First-principles data

Mo in Im-3m (tensile loading in the [110] direction, uniaxial stress state) was studied in r2SCAN meta-GGA, where its lowest vibrational frequency of a small supercell strained 15% in tension (rigid translations removed, imaginary shown as negative) equals 2.62 THz and its lowest vibrational frequency of a small supercell strained 20% in tension (rigid translations removed, imaginary shown as negative) equals 0.46 THz.
Within r2SCAN meta-GGA, TiN in Fm-3m (in shear on (110) along [1-10], other stresses relaxed) is found to have a lowest phonon frequency at 10.5% shear strain (small-supercell wavevectors, translational modes excluded, negative if imaginary) of 1.99 THz.